Calculated properties

| Compound | Symmetry | System | Functional | Remark | ⁸⁹Y Fermi contact coupling a_iso [MHz] | ⁸⁹Y uniaxial hyperfine constant (A∥ − a_iso)/2 [MHz] |
|---|---|---|---|---|---|---|
| cubic Y2O3 | Ia-3 | nearest-neighbor Hf(Y)–F(O) pair, charge -2, spin 1, on the Y site with 6 O at a mean 2.28 Å, about C1 symmetry, nucleus: Y with 6 O at 2.28 to 2.35 Å, 3.75 Å from the atom with the most spin | r2SCAN on HSE06 geometries | hardly checked against measurements for such a metal; the orbital term is left out, and may be large; the isotropic part lacks core polarization | -19.1 | -1.04 |